DFT results

When the (11-20) surface of AuSn2Bi (R-3m) (8.5-Å-thick slab) is calculated with r2SCAN, the surface energy is 0.5 J m-2. We ran PET-MAD-S 1.6 (machine-learned potential) on the (010) surface of YScSb2 (Pmmn) (12.0-Å-thick slab) and found that its surface energy is 0.6 J m-2. When the (101) surface of AgCu9 (P4/mmm) (5.1-Å-thick slab) is calculated with EAM (force field), the surface energy is 1.4 J m-2. We ran r2SCAN on the (11-20) surface of Sc3C (R-3m) (6.5-Å-thick slab) and found that its surface energy is 1.5 J m-2. When the (010) surface of magnesium sesquicarbide (C2/m) (11.6-Å-thick slab) is calculated with PBEsol, the surface energy is 0.8 J m-2. When the (10-11) surface of Mg2Hf2Pt3 (R-3m) (3.9-Å-thick slab) is calculated with PBEsol, the surface energy is 1.8 J m-2. When the (001) surface of ZrGa2Al3 (C2/c) (11.7 Å film) is calculated with PET-MAD-S 1.6 (machine-learned potential), the surface energy is 1.0 J m-2. When the (100) surface of Ti4NiBi2 (I4/mcm) (10.5-Å-thick slab) is calculated with PBEsol, the surface energy is 1.5 J m-2.